| Crystal | Space group | Method | Remark | Result |
|---|---|---|---|---|
| Y₂CuTiS₅ | Cmc2₁, orthorhombic | HSE | - | calculated direct band gap 1.78 eV |
| Mg₁₄CoVO₁₆ | P4/mmm, tetragonal | r2SCAN+U | - | volume 9.4 Å^3/atom |
| Ba₂AgScO₄ | P4/mmm, tetragonal | r²SCAN | - | VB1–VB2 splitting 0.00 eV |
| Ti₄C₂SbP | P6̄m2, hexagonal | r²SCAN | metallic, and in good metals electrons carry most of the heat | κe (Wiedemann–Franz, 300 K) 13 W/(m K); Pugh's ductility index (B/G) 1.77; speed of sound (longitudinal) 7.24 km/s; transverse sound velocity 4.11 km/s; mean sound velocity vm 4.57 km/s; Debye temperature TD 568 K; lower limit of lattice thermal conductivity 1.5 W/(m K) |
| Ta₂PdSe₄S₂ | C2/m, monoclinic | r2SCAN+rVV10 | - | DOS at the Fermi level (SOC included) 0.14 per eV per atom |
| Ac₂Fe₂Ge₂C | C2/m, monoclinic | r²SCAN | - | Ac 6d electron count per atom (filled states) 2.1; Ac 5f electron count per atom (filled states) 0.4; occupied Ac 5f band centre relative to EF -3.30 eV; Fe 3d electron count per atom (filled states) 6.7; occupied Fe 3d band centre relative to EF -2.67 eV; Ge 4s electron count per atom (filled states) 1.4 |
| BiInV₂O₈ | P3̄m1, trigonal | r²SCAN | - | electron effective mass 2.20 mₑ |
| Tl4NpO5 | I4/m | r2SCAN shifted to the HSE06 gap | - | calculated blueshift of the absorption onset from the bandgap 0.62 eV; threshold energy for direct absorption of 10 per micrometer 3.30 eV; α_dir(589 nm) 0.00 per μm; ideal solar cell efficiency for a 0.5 μm thick absorber with direct absorption only 4.4 % |
| Cs₂Ca₂P₆O₁₈·2H₂O | P2₁/c, monoclinic | r²SCAN | - | VB1–VB2 splitting 0.00 eV |
| Fe₄Co₃ | I4/mmm, tetragonal | r²SCAN | - | G 110 GPa; Young's modulus of elasticity 279 GPa; Poisson ratio (ν) 0.27; density 8.27 g/cm3; B 198 GPa; A^U 0.48 |
| MgHfRuIr | F4̄3m, cubic | r²SCAN | - | interband ε2 at 3 eV 13; interband ε2 at 5 eV 14 |
| Ca3Ir2Zn | R-3c | r²SCAN | - | bandwidth of hyperbolic dispersion 0.01 eV; absorptive part ε2 of the interband dielectric function averaged from 800 to 2500 nm 12 |
| Pd₆PtAg | P4/mmm, tetragonal | r²SCAN | - | reflectance at 450 nm 65 %; reflectance at 550 nm 68 %; reflectance at 633 nm 71 %; reflectance at 650 nm 72 % |
| K₆MnSe₄ | P6₃mc, hexagonal | r2SCAN+rVV10 | - | calculated VBM–CBM gap 1.85 eV |
| rhombohedral alite (Ca₃SiO₅) | - | r2SCAN shifted to the HSE06 gap | - | threshold energy for direct absorption of 1 per micrometer 5.07 eV; calculated blueshift of the absorption onset from the bandgap 0.19 eV; threshold energy for direct absorption of 10 per micrometer 6.56 eV; α_dir(589 nm) 0.00 per μm; ideal solar cell efficiency for a 0.5 μm thick absorber with direct absorption only 0.0 % |
| ZnGa₂TeSe₃ | P1, triclinic | r2SCAN+rVV10 | - | Vzz(Zn) -0.58 ×10²¹ V/m²; electric field gradient asymmetry η at the zinc nucleus 0.67; Zn quadrupolar coupling magnitude 1.70 MHz; position of the highest-frequency peak in the zinc NQR spectrum 0.475 MHz; Vzz(Te) -29.5 ×10²¹ V/m²; electric field gradient asymmetry η at the tellurium nucleus 0.56 |
| LiVPO₄ | Cmcm, orthorhombic | r2SCAN+U | - | dNN(P–O) 1.52 Å; dNN(Li–O) 1.92 Å; dNN(V–O) 2.12 Å |
| La₃Co₂Ni₄ | C2/m, monoclinic | r²SCAN | - | ⟨q_Bader⟩(La) 1.42 e; ⟨q_Bader⟩(Co) -0.56 e; ⟨q_Bader⟩(Ni) -0.78 e |
| Pd₉Sb₂Te | P4/mmm, tetragonal | r²SCAN | - | electronic DOS at the Fermi energy 0.71 per eV per atom |
| WPt₃ | I4/mmm, tetragonal | r²SCAN | - | reflectance dip wavelength 660 nm; reflectance at the dip 55 % |
| MnFeCl6 | C2/m | r2SCAN+U+rVV10 | - | volume 22.3 Å^3/atom |
| RbMnScSe3 | Cmcm | r2SCAN+rVV10 shifted to the HSE06 gap | - | calculated blueshift of the absorption onset from the bandgap 0.18 eV; threshold energy for direct absorption of 10 per micrometer 2.87 eV; α_dir(589 nm) 0.00 per μm; ideal solar cell efficiency for a 0.5 μm thick absorber with direct absorption only 8.0 % |
| CoIn | P6/mmm | r²SCAN | - | μ_Co 1.72 μB |
| RbAuTe | P63/mmc | r2SCAN+rVV10 | - | Rb 4p electron count per atom (filled states) 6.0; occupied Rb 4p band centre relative to EF -11.89 eV; Au 5d electron count per atom (filled states) 9.8; occupied Au 5d band centre relative to EF -4.36 eV; Te 5s electron count per atom (filled states) 1.8; occupied Te 5s band centre relative to EF -11.78 eV |